First-principles data

## Ba2InReO6 (Fm-3m), lead substitutional on indium (PbIn), 1 in 4
r²SCAN results
remark: doubtful: it includes the strain energy of another functional's geometry
substitution energy: 2.17 eV

## In5GaN6 (P2), aluminum substitutional on indium (AlIn) (site 2 of 3), 1 in 10
MACE-MPA-0+D3(BJ) (machine-learned potential) results
substitution energy: -2.56 eV

## 2H-MoSe2 (P63/mmc), zirconium substitutional on molybdenum (ZrMo), 1 in 8
rVV10 results
substitution energy: -0.71 eV

## RuBi2O6 (C2/m), selenium substitutional on bismuth (SeBi) (8-fold site), 1 in 8
r²SCAN+rVV10 results
substitution energy: 2.39 eV

## ordered Sn0.2Si0.8C (P3m1), gallium substitutional on silicon (GaSi) (site 1 of 4), 1 in 16
mBEEF results
remark: doubtful: it includes the strain energy of another functional's geometry
substitution energy: 2.09 eV

## keatite (SiO2), zinc substitutional on silicon (ZnSi) (site 1 of 2), 1 in 12
GGA-PBEsol results
substitution energy: 9.10 eV

## Ba4PdCuZn2 (P-6m2), Mg substituting for Zn (next to 3 Pd), 1 in 8
r²SCAN results
substitution energy: 0.47 eV

## Pd13In3 (Amm2), cadmium substitutional on indium (CdIn) (next to 1 In and 11 Pd), 1 in 6
r²SCAN results
substitution energy: 0.73 eV

## In4Al3P6As (R3m), Hg substituting for In (site 1 of 4), 1 in 12
r²SCAN results
substitution energy: 1.75 eV

## ZrNi6Si4 (P-6m2), Sn substituting for Si (6-fold site), 1 in 12
DFT-LDA results
remark: doubtful: it includes the strain energy of another functional's geometry
substitution energy: 1.95 eV

## Hg2ZnSTe2 (I-4m2), Se substituting for S, 1 in 5
DFT-LDA results
remark: doubtful: it includes the strain energy of another functional's geometry
substitution energy: 0.09 eV

## Zr3AlC2 MAX phase, indium substitutional on zirconium (InZr) (6-fold site), 1 in 18
r²SCAN-L results
remark: doubtful: it includes the strain energy of another functional's geometry
substitution energy: 5.22 eV

## Ca4IrO6 (R-3c), S substituting for O, 1 in 24
SevenNet-l3i5+D3(BJ) (machine-learned potential) results
substitution energy: 2.58 eV

## YbCuSb (P63/mmc), silver substitutional on copper (AgCu), 1 in 8
GGA-PBEsol results
substitution energy: 0.14 eV

## Y3Ru3Ga8 (C2/m), iron substitutional on ruthenium (FeRu) (4-fold site), 1 in 6
PET-OMat-S (machine-learned potential) results
substitution energy: 0.65 eV

## beta-GaSe, boron substitutional on selenium (BSe), 1 in 16
DFT-LDA results
remark: doubtful: it includes the strain energy of another functional's geometry
substitution energy: 4.27 eV